crystal	symmetry	system	method	remark	formation energy [eV]
ordered GaP₀.₃₇₅As₀.₆₂₅	P2, no. 3	V(P)× defect (site 2 of 2), 32-atom supercell, referenced to the pure elements	LDA	doubtful: it includes the strain energy of another functional's geometry	3.6
AlIn₅PSb₅	P1, no. 1	Al(In)× defect (site 1 of 5), 36-atom supercell, referenced to the pure elements	r²SCAN	doubtful: it includes the strain energy of another functional's geometry	-0.2
In5GaAl2As8	Pm	neutral In vacancy (site 3 of 5), 32-atom cell, from the pure elements	r²SCAN	-	3.8
Al₄As₈Ga₃In	Pm, no. 6	As(Ga)× defect (site 2 of 3), 32-atom supercell, referenced to the pure elements	PET-OMat-S (machine-learned potential)	-	1.7
InGaAl2P4	P-4m2	neutral Al vacancy (site 2 of 3), 32-atom cell, from the pure elements	r2SCAN+D4	-	4.3
PtPdAl	Pnma	neutral Pt-on-Pd antisite, 24-atom cell, from the pure elements	PET-MAD-S 1.6 (machine-learned potential)	-	-0.1
Te₆VZr₂	-	Vac(Te)× defect (next to 3 Zr) in a sheet, 27-atom supercell, referenced to the pure elements	TM	doubtful: it includes the strain energy of another functional's geometry	2.2
AlMo₆Ti	C2/m, no. 12	Oᵢ× defect, 24-atom supercell, referenced to the pure elements	r²SCAN	-	-1.8
Na₂ScSe₄Y	P2/m, no. 10	Y(Na)× defect (site 1 of 2), 32-atom supercell, referenced to the pure elements	SCAN+rVV10	doubtful: it includes the strain energy of another functional's geometry	-0.2
InO₄Pd₂	I4₁/a, no. 88	Hᵢ× defect, 28-atom supercell, referenced to the pure elements	GGA-PBEsol	-	-0.8
K2PbZrSe4	P2/m	neutral K-on-Zr antisite, 32-atom cell, from the pure elements	MACE-MPA-0 (machine-learned potential)	-	3.1
OSiY	R-3m, no. 166	Nᵢ× defect, 24-atom supercell, referenced to the pure elements	HSE	doubtful: it includes the strain energy of another functional's geometry	1.1
Ge₃Ir₆SiY	P-6m2, no. 187	V(Ge)× defect, 33-atom supercell, referenced to the pure elements	r²SCAN	-	3.2
SrCa2YPd	P4/mmm	neutral Ca vacancy (site 2 of 2), 30-atom cell, from the pure elements	GGA-PBEsol	-	1.2
La₄NiPd	P4/mcc, no. 124	V(La)× defect, 24-atom supercell, referenced to the pure elements	HSE	doubtful: it includes the strain energy of another functional's geometry	0.8
Ba₂O₆ReZn	Fm-3m, no. 225	V(Ba)× defect, 40-atom supercell, referenced to the pure elements	r2SCAN+rVV10	-	5.5
Ag₄CaY₃	P4/mmm, no. 123	Yᵢ× defect, 32-atom supercell, referenced to the pure elements	PET-OMat-S (machine-learned potential)	-	3.0
ordered Sn₀.₄Si₀.₆	Cm, no. 8	V(Sn)× defect (site 1 of 4), Si-rich case, periodic cell with 30 atoms	MACE-MPA-0 (machine-learned potential)	doubtful: a label or description may not fit the structure that was computed	0.8
La₂Pt₃Zn₂	P2₁/m, no. 11	V(La)× defect (12-fold site), 28-atom supercell, referenced to the pure elements	BEEF-vdW	doubtful: it includes the strain energy of another functional's geometry	2.4
K₂PdSe₂	Immm, no. 71	V(Se)× defect, 35-atom supercell, referenced to the pure elements	r²SCAN	-	2.7
In6AlSb7	R3	neutral Sb vacancy (site 3 of 3), 42-atom cell, from the pure elements	r²SCAN	doubtful	3.0
In7GaP5As3	P3m1	neutral In vacancy (site 2 of 7), 48-atom cell, from the pure elements	AM05	doubtful: it includes the strain energy of another functional's geometry	3.3
Ta3W4Mo2	P-3m1	neutral Mo vacancy, 36-atom cell, from the pure elements	PET-OMAD-S (machine-learned potential)	-	4.7
La6As2SeS3	C2/m	neutral La vacancy (next to 2 As, 3 S and 1 Se), 36-atom cell, from the pure elements	WC	doubtful: it includes the strain energy of another functional's geometry	3.6
Al₂Co₈MoNb	P3m1, no. 156	Mo(Al)× defect (next to 3 Al, 12 Co and 1 Mo), 36-atom supercell, referenced to the pure elements	GGA-PBEsol	-	0.5
Sc4Pt2AuAg	R-3m	neutral Pt-on-Au antisite, 32-atom cell, from the pure elements	r²SCAN	-	-1.0
Ge₄SiSn	P1, no. 1	V(Sn)× defect (next to 4 Ge), 24-atom supercell, referenced to the pure elements	PET-OMat-S (machine-learned potential)	-	2.2
LaO₄V	I4₁/a, no. 88	Vac(La)× defect, 48-atom supercell, referenced to the pure elements	GGA-PBEsol	-	14.7
HgS₄Te₄Zn₇	P3m1, no. 156	V(S)× defect (site 4 of 4), 48-atom supercell, referenced to the pure elements	MACE-MPA-0 (machine-learned potential)	-	3.4
AsSZr	C2/m, no. 12	V(S)× defect, 30-atom supercell, referenced to the pure elements	HSE	doubtful: it includes the strain energy of another functional's geometry	3.1
Al₃Ge₂NiSr₃	P31m, no. 157	V(Al)× defect, 27-atom supercell, referenced to the pure elements	r2SCAN+SOC	-	1.2
GaIn₆Sb₇	P1, no. 1	Gaᵢ× defect, 28-atom supercell, referenced to the pure elements	PET-MAD-S 1.6 (machine-learned potential)	-	1.4